Simulation summary

Task: estimate the rev-vdW-DF2 result for CH2C(CH2)NC adsorbed at the Ni-terminated (100) face of δ-Ni2Si, with axes b < a < c.
Answer: shortest bond from adsorbate C to surface Ni 1.78 Å, longest C-N bond length within the adsorbate 1.41 Å, longest C-C bond length within the adsorbate 1.46 Å and longest C-H bond length within the adsorbate 1.10 Å

Task: estimate the rev-vdW-DF2 result for CH2NHC/Ni(111).
Answer: shortest bond from adsorbate C to surface Ni 1.82 Å, shortest bond from adsorbate N to surface Ni 2.15 Å, longest C-N bond length within the adsorbate 1.47 Å, N-H bond length within the adsorbate 1.02 Å and C-H bond length within the adsorbate 1.10 Å

Task: estimate the r²SCAN+rVV10 result for CO2 adsorbed on bare NiAl(110) (coverage 1.08 per nm², intact) (remark: at best metastable, as a reacted form is lower in r2SCAN+rVV10).
Answer: shortest bond from adsorbate C to surface Ni 1.89 Å, shortest bond from adsorbate O to surface Al 1.87 Å and largest change in C-O bond length on adsorption 0.138 Å

Q: What does rev-vdW-DF2 give for BMe3 adsorbed on bare NiSi(010), in the setting Pnma, whose b is the shortest axis (undissociated, 0.89 molecules/nm²) (remark: may include a relaxation of the slab itself; the thin slab distorts; the surface is metastable, as it has a lower form)?
A: The shortest bond from adsorbate C to surface Ni is 2.26 Å.